amorphous HfO2 with 6.7 OH per nm², reaction MoOCl4 → MoOCl4* (in which the surface's O-H bond parts), 1.19 nm² cell by optB88-vdW//r2SCAN+rVV10 (remark: r2SCAN+rVV10 missed its lab check on barriers; a structure isn't fully relaxed; its electronic state is in doubt; one patch of a glass that a learned potential made; other bonds change too) → energy of the transition state with respect to the separated reactants -0.29 eV